Pnma Ca₂SiO₄ (010)/Cmc2₁ Bi₂SiO₅ (100) interface by r2SCAN+rVV10 with HSE06 band edges (remark: this method missed its lab check) → electron barrier from Bi₂SiO₅ into Ca₂SiO₄ 2.07 eV
Cmmm Ta₅B₆ (010) on top of P6₃mc AlN (101̄0) by r2SCAN+rVV10 with HSE06 band edges (remark: this method failed a lab check: a barrier's change between two metals on one substrate) → Schottky barrier Φ_n 2.14 eV, Schottky barrier Φ_p 3.50 eV
glassy SbSeS (atomic ratio Sb:Se:S = 22:18:60) by r2SCAN+rVV10 → mean coordination 2.245, formation energy per atom -0.063 eV per atom
Sr₂Pt₆BSb in R3̄m by r2SCAN meta-GGA → platinum electric field gradient (V_zz) -11.8 ×10²¹ V/m², (V_xx − V_yy)/V_zz at the Pt site 0.09
ZrFe4Al in F-43m by r2SCAN meta-GGA → elastic constant C12 82.1 GPa
Ba₂Sr₄Ca₃ in C2/m by r2SCAN meta-GGA → density of states at the Fermi energy 0.41 per eV per atom, band-structure Sommerfeld coefficient γ_band 8.64 mJ/(mol K²)
IrGa on InGaAs2(110) by r2SCAN with HSE06 band edges (remark: this method failed its lab check) → Schottky barrier Φ_n -0.09 eV, Schottky barrier Φ_p 0.61 eV
ZnAl₂Se₃S in P1 by r2SCAN meta-GGA → one-dimensional rms displacement of Zn atoms at 0 K 0.049 Å, one-dimensional rms displacement of Al atoms at 0 K 0.052 Å, one-dimensional rms displacement of Se atoms at 0 K 0.043 Å, one-dimensional rms displacement of S atoms at 0 K 0.052 Å
Ca₂Ni₂Ir in C2/c by r2SCAN meta-GGA → (V_xx − V_yy)/V_zz at the Ni site 0.17
Cmcm Pd₃S (001)/Pmc2₁ AlGaN₂ (100) [wurtzite (11-20)] by r2SCAN+rVV10 → potential step due to the interface dipole 0.60 eV
Ta₃Mo₂Ir in P4/mmm by r2SCAN meta-GGA → iridium electric field gradient (V_zz) -27.3 ×10²¹ V/m², (V_xx − V_yy)/V_zz at the Ir site 0.00
CoPd₃Pt₄ in I4/mmm by r2SCAN + spin-orbit coupling → MAE density 5.08 MJ/m³, MAE 3.7 meV per magnetic atom, magnetic anisotropy field H_K 26 T, magnetic hardness parameter √(K/(μ₀M_s²)) 5.24, upper limit of the energy product 46 kJ/m³
MgMnGa2 in P4/mmm by r2SCAN + spin-orbit coupling → MAE density -0.35 MJ/m³, MAE -0.14 meV per magnetic atom
Pd₄Pt₂Cu₃ in C2/m by r2SCAN meta-GGA → platinum electric field gradient (V_zz) -4.20 ×10²¹ V/m², (V_xx − V_yy)/V_zz at the Pt site 0.65
TiIrAu in Cmcm by r2SCAN meta-GGA → Ir quadrupolar coupling magnitude 214 MHz, highest NQR transition frequency for Ir 112 MHz, gold electric field gradient (V_zz) -6.74 ×10²¹ V/m², (V_xx − V_yy)/V_zz at the Au site 0.61, Au quadrupolar coupling magnitude 89.2 MHz, highest NQR transition frequency for Au 47.3 MHz
BaSr3Mg2 in P4/mmm by r2SCAN meta-GGA → density of states at the Fermi energy 0.61 per eV per atom, band-structure Sommerfeld coefficient γ_band 8.58 mJ/(mol K²)
Li₄Ba₃Sb₄ in Immm, hole carriers by r2SCAN + spin-orbit coupling (remark: The undoped crystal's own electrons and holes change the coefficient by 10 μV/K or more up to 10²⁰ per cm³ at 300 K, up to 10²⁰ at 600 K and up to 10²⁰ at 900 K, and the second set's often at heavier doping and lower temperature too. Those values, of which some even have their sign reversed, hang on the overlap, and on giving electrons and holes the same relaxation time. r2SCAN can close a real gap. HSE06 gives these bands a gap of 0.02 eV) → thermoelectric power at 900 K and a carrier density of 1e+19 cm⁻³ 0 μV K⁻¹
Nb₀.₆Si₀.₄O₂.₃/GaN by r2SCAN with hybrid band edges (remark: a learned potential made the glass; this method missed its lab check) → valence band discontinuity (barrier for holes) 1.701 eV
Pca2₁ Bi₂MoO₆ (110)/P4₂/mnm MgH₂ (100) interface by r2SCAN+rVV10 with HSE06 band edges → hole barrier from Bi₂MoO₆ into MgH₂ -0.66 eV, electron barrier from MgH₂ into Bi₂MoO₆ -2.48 eV
Cr₂Ni₆Ru in C2/m by r2SCAN + spin-orbit coupling → MAE density 0.0099 MJ/m³, MAE 0.0016 meV per magnetic atom
SrCa₅O₆ in C2/m, oxygen-site chlorine, 8j site at (0.24, 0.33, 0.75), most favorable growth conditions for the defect by r2SCAN with HSE06 band edges (remark: further charges may be stable) → formation energy with the Fermi level at midgap 0.44 eV
CsZnBP₂O₈ in P1̄, absolute temperature 300 K by r2SCAN meta-GGA → lattice thermal conductivity of a polycrystal with 100 nm grains 1.1 W/(m·K), lattice thermal diffusivity α_L 0.67 mm²/s, anharmonic phonon line width in % of frequency (heat-capacity-weighted average) 2.8
CaNbO₄ in P1̄ by r2SCAN meta-GGA → polaron-renormalized electron effective mass 8.3 m0
IrSnAs in P2₁/c by r2SCAN meta-GGA → iridium electric field gradient (V_zz) -2.68 ×10²¹ V/m², (V_xx − V_yy)/V_zz at the Ir site 0.98, Ir quadrupolar coupling magnitude 52.8 MHz, highest NQR transition frequency for Ir 30.3 MHz